Computed values

Al1 N1 Ti2 (P63/mmc), molybdenum diffusing by the vacancy mechanism, on Al's site, paired with a vacancy of Al by r²SCAN (remark: not checked against measurements; activation energies built on it missed their lab check) → migration barrier within the (001) plane 1.08 eV, E_saddle,max (solute hops) − E_min (solute–vacancy pair) 1.08 eV
unmodified ZrO2(-111) in the monoclinic phase, ordered monolayer of the amine C18H39N (R-NH2 → RNH2*, R = octadecyl), 4.51 molecules per nm², 2 per cell by BEEF-vdW on rev-vdW-DF2 geometries (remark: not checked against measurements) → SAM formation energy per molecule vs the unfunctionalized surface and gas-phase precursor (negative if exothermic) -1.61 eV